Computed values

Task: estimate the WC result for orthorhombic NiCuSnBi [Pmm2, No. 25].
Answer: density of states within about 0.2 eV of the Fermi level 0.527 states/eV per atom

Q: What does rSCAN give for δ-hafnium nitride ((001)-plane biaxial strain: +1%)?
A: The density of states within about 0.2 eV of the Fermi level is 0.289 states/eV per atom and the mean Fermi velocity is 11.25 10⁵ m/s.

Q: What does PBEsol give for orthorhombic Ta$_{2}$GeTe [Imm2, No. 44] (biaxially strained by +3% in the (010) plane, cell otherwise fixed)?
A: The density of states within about 0.2 eV of the Fermi level is 0.265 states/eV per atom, the mean Fermi velocity is 3.754 10⁵ m/s, the energy relative to the unstrained cell is 34.55 meV/atom and the mean in-plane stress, positive in tension is 9.133 GPa.

Task: estimate the PBEsol result for monoclinic Pt$_{2}$PdNiSi$_{4}$ [Pm, No. 6].
Answer: density of states within about 0.2 eV of the Fermi level 0.261 states/eV per atom

Q: What does PBEsol give for tetragonal Ti$_{3}$C$_{2}$F [P$\bar{4}$m2, No. 115]?
A: The density of states within about 0.2 eV of the Fermi level is 0.886 states/eV per atom.

Q: What does PBEsol give for monoclinic Ta$_{3}$PtSi$_{4}$ [Pm, No. 6]?
A: The density of states within about 0.2 eV of the Fermi level is 0.503 states/eV per atom.

Q: What does PBE give for a free-standing 2D crystal of NbOS (ε$_{biax}$ = -1.2% in plane)?
A: The density of states within about 0.2 eV of the Fermi level is 1.194 states/eV per atom, the energy relative to the unstrained cell is 5.372 meV/atom and the mean in-plane stress, positive in tension is -2.515 N/m.

Task: estimate the r2SCAN result for tetragonal SnGe [I$\bar{4}$m2, No. 119] (biaxially strained by +2.4% in the (001) plane, cell otherwise fixed).
Answer: density of states within about 0.2 eV of the Fermi level 0.095 states/eV per atom, energy relative to the unstrained cell 11.04 meV/atom and mean in-plane stress, positive in tension 2.583 GPa